CCSD(T)-corrected RPA+rSE//r2SCAN+rVV10 run on RuCp2 adsorbed on α-cristobalite SiO2(101) with 4.9 single silanols per nm², adsorbed without dissociation, 0.61/nm² (remark: not checked against measurements; the cluster correction is less sure than usual) finished: adsorbate binding energy Eb (more negative = stronger binding) = -0.68 eV
RPBE//rev-vdW-DF2 run on c-CH(CH2CH3)CH2CH2CH2CH2CH2/Ru(10-11) (remark: the same calculation in rev-vdW-DF2 missed its lab check) finished: adsorption energy ΔE_ads (exothermic negative) = 0.37 eV, energy of formation from CH4(g) and H2(g) = 6.67 eV
HSE06-D3//r2SCAN+rVV10 run on GaMe3 adsorbed on aminated monoclinic HfO2(001), with 3.8 bridging NH2 and 3.8 bridging OH per nm², adsorbed without dissociation, 0.95/nm² (remark: not checked against measurements; the surface is metastable, as it has a lower form) finished: adsorbate binding energy Eb (more negative = stronger binding) = -1.18 eV
r2SCAN+rVV10 run on atomic H adsorbed on fluorinated α-Al2O3(0001), with 5.1 terminal F and 5.1 bridging F per nm², adsorbate loading of 0.73 per nm² (remark: not checked against measurements) finished: adsorbate binding energy Eb (more negative = stronger binding) = -0.14 eV, adsorption energy using one-half the total energy of free H2 as the zero = 2.20 eV
RPBE-D3//r2SCAN+rVV10 run on SiHCl3 on Si(100)-(2×1) bearing an OH–H pair on every dimer in the same-side (non-alternating) arrangement along the row, adsorbed without dissociation, 0.85/nm² (remark: not checked against measurements; at best metastable, as a reacted form is lower in r2SCAN+rVV10) finished: adsorbate binding energy Eb (more negative = stronger binding) = -0.39 eV